Computed values

Compound	Symmetry	Theory	Volume per atom [Å³/atom]
HfSrRb$_2$O$_4$	I-4	r2SCAN	22.0
CuIr$_5$Mg$_2$B$_2$	P4/mbm	r2SCAN	12.7